{"compound": "hydroxylated wurtzite ZnO(0001), with 5.6 bridging OH per nm²", "system": "surface O atom (bonded to H and Zn, and to Ga of the adsorbate; 0.7 Å above the adsorbate-free surface's top heavy atom; one of 2 alike) beside reacted GaMe3 (split into C2H6Ga (on O) and CH3 (on Zn)), coverage 0.92 per nm²", "method": "PBEsol ΔSCF on r2SCAN+rVV10 geometries", "remark": "its lab check passed, but had no case like this; the slab has an unscreened polarization field; the slab's own field lowers the top's lines by roughly 0.2 eV against the substrate's; other products may be lower", "binding energy Eb of the oxygen 1s level with respect to the vacuum level of the surface without adsorbates (calibrated to one measured line) [eV]": 534.87, "XPS chemical shift of O 1s from the substrate component [eV]": 1.35}
{"compound": "free-standing TiO2(001) thin film (rutile, P42/mnm, 7 cation layers)", "system": "adsorbate-free", "method": "HSE06 on r2SCAN+rVV10 geometries", "remark": "this method missed its lab check; the k-mesh can miss a band edge", "ionisation energy from the bulk band edge (mean of both faces) [eV]": 6.33}
{"compound": "wurtzite BeO", "space_group": "P63mc", "system": "Si on O's site", "method": "G₀W₀@r2SCAN + r2SCAN relaxation energies", "remark": "not converged with the cell's size; an unsure finite-size correction; the host's gap may be too narrow; not checked against measurements", "(4+/6+) charge transition level above the VBM [eV]": 2.62}
{"compound": "amorphous InGaZnO4 of low density (5.24 g/cm³)", "system": "O atom (bonded to 2 In and 1 Ga; 2.64 Å from the defect) at interstitial H (charge -1; as H on metal; nearest metals Zn at 1.8 Å, In at 1.9 Å, In at 2.8 Å, Ga at 2.8 Å and In at 3.1 Å)", "method": "HSE06 on r2SCAN geometries", "remark": "such values missed their lab check; a learned potential made the glass; usually not the lowest form at this charge", "¹⁷O quadrupole coupling C_Q (eQV_zz/h) [MHz]": 5.80}